DFT results

| Compound | Symmetry | Method | DOS(EF) [per eV per atom] |
|---|---|---|---|
| TiPd6In5 | Cmmm | r2SCAN meta-GGA | 0.40 |
| SrZn5 | Cmcm | r2SCAN meta-GGA | 0.36 |
| YPdSn2 | P4/nmm | r2SCAN meta-GGA | 0.46 |
| Sr2InGa4Al3 | P-4m2 | r2SCAN meta-GGA | 0.21 |